* monoclinic MgHgZn8Se6Te4 [#5]: r2SCANh computed minimum direct band gap 1.756 eV
* tetragonal CH4N2Se [#113], +1% (001) biaxial strain: DD-r2SCANH computed minimum direct band gap 6.566 eV
* rhombohedral Sc2SeTe2 [#160], +2.4% (0001) biaxial strain: HSE06 computed minimum direct band gap 1.829 eV
* C4H10N2S4 [P21/c]: HSE06+D3(BJ) computed minimum direct band gap 1.649 eV
* elpasolite Cs2NaYBr6, (001) biaxial strain, ε∥ = +1.6%, ε⊥ = 0: PBE0@PBE computed minimum direct band gap 6.406 eV
* Cs2LiAgBr2Cl2 [Pmm2]: r2SCAN computed minimum direct band gap 3.723 eV
* rhombohedral lithium thioantimonate(III) (Li3SbS3) [#148], +1% (0001) biaxial strain: WC computed minimum direct band gap 2.185 eV
* monoclinic SrCaSnPbTe4 [#10]: HSE06 computed minimum direct band gap 1.743 eV, hole eff. mass (directional harmonic avg.) 0.307 m_e
* In6WO12 [R-3], +1.6% biaxial strain in the (10-10) plane: HSE06 computed minimum direct band gap 3.653 eV, E_strained − E_unstrained 4.643 meV atom⁻¹, ⟨σ∥⟩ (tension positive) 3.923 GPa
* orthorhombic strontium calcium orthosilicate (SrCaSiO4) [#63]: LDA computed minimum direct band gap 4.107 eV
* orthorhombic molybdenum triselenide (MoSe3) [#62]: HSE06 computed minimum direct band gap 0.595 eV
* antifluorite rubidium(I) oxide [#225]: sX-LDA computed minimum direct band gap 2.945 eV
* monoclinic Zn3HgSSe3 [#6]: M06-HF computed minimum direct band gap 6.694 eV, median of the optical transition energies 11.82 eV
* SiCl4 [I-43m], at 0.5 GPa: DD-r2SCANH computed minimum direct band gap 10.28 eV
* C48H20Cl4 [P-1], at 2 GPa: HSE06+D3(BJ) computed minimum direct band gap 2.712 eV
* monoclinic BeSnPSb [#9]: HISS computed minimum direct band gap 1.179 eV
* tetragonal Cs3Ag2Cl3IBr [#119]: SCAN+rVV10 computed minimum direct band gap 2.933 eV
* monoclinic Sn6H18F2N2Pd [#12], at a pressure of 6 GPa: MN15 computed minimum direct band gap 4.572 eV
* rhombohedral SnSb2Te4 [#166], ε_[1-100] = +1.5%, uniaxial: GW (G₀W₀@r2SCAN) (remark: doubtful) computed minimum direct band gap 0.380 eV
* monoclinic Zn2Al3GaTe8 [#5]: HSE06 computed minimum direct band gap 2.437 eV
* trigonal CdBe2ZnS4 [#156]: PBEsol computed minimum direct band gap 1.854 eV
* tetragonal CaCdMo2O8 [#82]: vdW-DF-C09 computed minimum direct band gap 2.585 eV
* monoclinic Ge2SeTe [#8], -1.5% (001) biaxial strain: LDA (remark: doubtful: the gap is so narrow that the bands may be crossed or inverted) computed minimum direct band gap 0.290 eV
* tetragonal Pb2TiO3F2 [#129]: HSE06 computed minimum direct band gap 4.580 eV